crystal  symmetry  system  method  remark  DOS within ~0.4 eV of E_F [states/eV per atom]
Al4 Ga3 La2 Zn1  P-4m2  silicon dopant on a gallium site (5-fold site), 1 out of 12  r²SCAN  -  0.374
Ti6RuCu5  P4mm  -  LDA  -  0.734
La2Rh4CuSn3  P-4m2  -  r²SCAN  -  0.574
Y4SiAs2Se  I-4m2  P substituting for As (site 2 of 2), 1 in 8  GGA-PBEsol  -  0.190
Hf4 Se10 Ta1  P-3m1  bismuth dopant on a hafnium site (site 1 of 2), doped with 6.25% bismuth  r2SCAN-L  -  0.224
ordered Ta3W0.5Mo0.5  I4/mmm  neutral molybdenum-site vacancy, calculated in a cell of 32 atoms  r²SCAN  -  1.028
B8 Co7 Ni1  Pm  neutral boron-site vacancy (site 3 of 8), calculated in a cell of 32 atoms  r2SCAN+rVV10  doubtful: the average over energy may be far from the value at the Fermi level itself, and can even change the other way  0.530
ZrIn2Al  I4/mmm  neutral Zr-on-In antisite, 36-atom cell  HSE  -  0.304
Ag5Pb2O6  P-31m  neutral Ag vacancy (3-fold site), 26-atom cell  TPSS  -  0.087
B1 Hf2 N1  Cmcm  neutral hafnium-site vacancy (7-fold site), calculated in a cell of 32 atoms  HSE  -  0.229
Cu2NiZnTe4  I-42m  P substituting for Te, 1 in 16  LDA  -  0.706
tantalum heminitride (Ta2N)  P-31m  lithium dopant on a tantalum site, 1 out of 18  HSEsol  -  0.237
In1 Pd1 Pt1 Y1  P63mc  neutral palladium interstitial, calculated in a cell of 32 atoms  r2SCAN+SOC  -  0.479
ZnPbTi4N2  P-6m2  Al substituting for Ti (site 2 of 2), 1 in 16  r2SCAN+rVV10  -  0.520
As1 Ge5 La8  I-4  neutral lanthanum-site vacancy (site 2 of 2), calculated in a cell of 28 atoms  GGA-PBEsol  -  0.654
Ru9 Sb8 Zn7  Fm-3m  magnesium dopant on a zinc site (8-fold site), 1 out of 7  GGA-PBEsol  -  0.732